Computed values

r²SCAN predicts that MnRhPtCu in F-43m has a magnetization M of 0.0 μ_B/atom. r²SCAN predicts that GdY2Mg3HgAl2 in Amm2 has a magnetization M of 0.0 μ_B/atom. r2SCAN+U predicts that CrV(PO4)2F2 in P-1 has a magnetization M of 0.2 μ_B/atom. r²SCAN predicts that Co3GeSe5 in P2/m has a magnetization M of 0.1 μ_B/atom. r2SCAN+U predicts that MgFeGeO4 in Imma has a magnetization M of 0.0 μ_B/atom. r2SCAN+U+rVV10 predicts that Mn2P4O13 in C2/c has a magnetization M of 0.0 μ_B/atom. r2SCAN+U+rVV10 gives MnPaBr6 in R-3 a magnetization M of 0.8 μ_B/atom. r2SCAN+U gives LaCeTi2O6 in Pmn21 a magnetization M of 0.3 μ_B/atom. r²SCAN gives ScCoIn2 in Cmcm a magnetization M of 0.0 μ_B/atom. r²SCAN gives Cs2RhU3O12 in R-3m a magnetization M of 0.0 μ_B/atom. r²SCAN gives RbAgInF6 in C2 a magnetization M of 0.1 μ_B/atom. r2SCAN+U gives MnH2P2O7 in C2/c a magnetization M of 0.0 μ_B/atom. r²SCAN gives YBi2O4Se in P4/mmm a magnetization M of 0.0 μ_B/atom. r²SCAN gives Ti3VSe6 in R-3 a magnetization M of 0.1 μ_B/atom. r2SCAN+U+rVV10 predicts that RbMgMnBr5 in C2/c has a magnetization M of 0.0 μ_B/atom. r²SCAN gives Rb3Sr2NpO6 in C2/m a magnetization M of 0.2 μ_B/atom. r²SCAN predicts that Rh2MnIn in Fm-3m has a magnetization M of 0.0 μ_B/atom. r²SCAN gives LaPd2F8 in C2/m a magnetization M of 0.0 μ_B/atom. r2SCAN+rVV10 gives ordered Rb1.5K0.5UTe3 in C2/m a magnetization M of 0.0 μ_B/atom. r²SCAN gives BaCa3Pd in Pm-3m a magnetization M of 0.1 μ_B/atom. r2SCAN+rVV10 predicts that SbP2O6F2 in P-3 has a magnetization M of 0.0 μ_B/atom. r²SCAN predicts that Zr6FeZn in I4/mmm has a magnetization M of 0.0 μ_B/atom. r²SCAN gives CaEuU2O8 in R-3m a magnetization M of 0.6 μ_B/atom. r2SCAN+U predicts that Li4TiF7 in Imm2 has a magnetization M of 0.1 μ_B/atom.